DFT-PBEsol run on Mn3Ge2 in No. 166, (10-11) slab, 8.4 Å thin film (remark: doubtful: the cells may be in different spin or electronic states, so their differences needn't come from the stated change) finished: net magnetization = 0.08 Bohr magnetons per atom
DFT-PBEsol run on Co6TiTa in No. 25 finished: net magnetization = 0.56 Bohr magnetons per atom
r²SCAN+D3(BJ) run on RuCs4O4 in No. 87, (100) slab, 8.5 Å thin film (remark: not the ground state) finished: net magnetization = 0.22 Bohr magnetons per atom
DFT-r2SCAN run on Au2Ag4Pd3Mn2 in No. 12 finished: net magnetization = 0.82 Bohr magnetons per atom
DFT (LDA) run on CoIrGe2 in No. 225, (110) slab, 6.3 Å thin film finished: net magnetization = 0.04 Bohr magnetons per atom
DFT-PBEsol run on RhFe2Zr3, (110) thin film, ~9 Å thick ({110} of the parent cubic lattice), outermost Fe replaced by Ni finished: net magnetization = 0.07 Bohr magnetons per atom
DFT (LDA) run on GaMn2V in No. 225, (110) slab, 8.1 Å thin film (remark: doubtful) finished: net magnetization = 0.89 Bohr magnetons per atom
DFT-r2SCAN run on PdNiAu6 in I4/mmm, (100) surface, 4.0 Å film finished: net magnetization = 0.15 Bohr magnetons per atom
DFT-HSE06 run on SrMnRhGe2, (100) film, about 8 Å thick, with Cu for the outermost Mn finished: net magnetization = 0.32 Bohr magnetons per atom
PBEsol+U run on ULi3O4 in No. 139, (100) slab, 11.1 Å thin film finished: net magnetization = 0.12 Bohr magnetons per atom
DFT-HSE06 run on Co3Sc2Si in No. 194, (10-10) slab, 8.6 Å thin film finished: net magnetization = 0.58 Bohr magnetons per atom
HISS run on Mn2TiSe4 in Cm, (010) surface, 7.0 Å film finished: net magnetization = 1.43 Bohr magnetons per atom
DFT-HSE06 run on PbFCl-type GdOCl, (100) slab, 9.7 Å thin film finished: net magnetization = 2.33 Bohr magnetons per atom
DFT-r2SCAN run on NiPt5Fe4 in No. 123, (101) slab, 10.6 Å thin film finished: net magnetization = 1.60 Bohr magnetons per atom
SCAN+rVV10 run on AlPtCoIr in No. 99, (110) slab, 7.8 Å thin film finished: net magnetization = 0.61 Bohr magnetons per atom
HSE06+D3(BJ) run on Fe2NiTe2 in Ibam, sheet, 1 layer finished: net magnetization = 1.56 Bohr magnetons per atom
DFT-PBEsol run on Co2Mn2SiGe in No. 187, (11-20) slab, 6.0 Å thin film finished: net magnetization = 1.09 Bohr magnetons per atom
DFT-PBEsol run on Mn8N, (111) film, about 8 Å thick (remark: doubtful) finished: net magnetization = 0.40 Bohr magnetons per atom
DFT-HSE06 run on RuCs2F2Br4 in No. 139 finished: net magnetization = 0.22 Bohr magnetons per atom
DFT-r2SCAN run on wolframite-type MoNiO4 (remark: not the ground state) finished: net magnetization = 0.33 Bohr magnetons per atom
DFT-HSE06 run on CsMnBiCl6 in P312, (11-20) surface, 10.2 Å film finished: net magnetization = 0.56 Bohr magnetons per atom
DFT (LDA) run on Cu2NiCo in No. 160, (11-20) slab, 3.7 Å thin film finished: net magnetization = 0.61 Bohr magnetons per atom
r²SCAN+rVV10 run on CaV3O8 in C2/m, (110) surface, 4.7 Å film finished: net magnetization = 0.08 Bohr magnetons per atom
DFT-PBEsol run on Rh2CoAl in P3m1, (11-20) surface, 4.0 Å film finished: net magnetization = 0.47 Bohr magnetons per atom
HSE06+D3(BJ) run on ReWMo3S9Te in No. 8 finished: net magnetization = 0.06 Bohr magnetons per atom
PBEsol+SOC run on L21 InCu2Nd, (110) slab, 4.7 Å thin film finished: net magnetization = 0.94 Bohr magnetons per atom
DFT-PBEsol run on BiMnCa2O6 in No. 12 (remark: not the ground state) finished: net magnetization = 0.27 Bohr magnetons per atom
HSEsol run on PtCo2 in No. 12 finished: net magnetization = 1.53 Bohr magnetons per atom
r²SCAN+rVV10 run on MoZnF6 in No. 12 finished: net magnetization = 0.25 Bohr magnetons per atom
N12 run on CoZnTe2O6 in No. 14 finished: net magnetization = 0.30 Bohr magnetons per atom
PBEsol+SOC run on AlNdSiGe in No. 156 finished: net magnetization = 0.86 Bohr magnetons per atom
DFT-r2SCAN run on Fe3VTa2 in No. 194, (10-10) slab, 12.6 Å thin film (remark: doubtful) finished: net magnetization = 0.84 Bohr magnetons per atom